Calculated properties

compound & space group & case & theory & remark & ¹⁹⁵Pt isotropic hyperfine constant [MHz] \\
\hline
diamond cubic Si & Fd-3m & N on Si's site next to Pt on Si's site, charge 0, spin 1/2, about C1 symmetry, nucleus: Pt with 3 Si at 2.33 to 2.37 Å and 1 N at 2.48 Å, part of the defect and with the most spin & DD-PBE0 on HSE06 geometries & transition-metal guests' couplings missed their lab check; this charge is never the stable one; much of the isotropic part may be the PAW potential's error; the orbital term is left out, and may be large & -211 \\
beta-Si$_3$N$_4$ & P6$_3$/m & platinum interstitial (Pt$_{\mathrm{i}}$), charge -1, spin 1/2, about C3h symmetry, nucleus: Pt with 9 N at 2.55 to 2.93 Å and 3 Si at 2.58 Å, part of the defect and with the most spin & DD-PBE0 on HSE06 geometries & transition-metal guests' couplings missed their lab check; this charge is never the stable one; much of the isotropic part may be the PAW potential's error; the orbital term is left out, and may be large & 26348 \\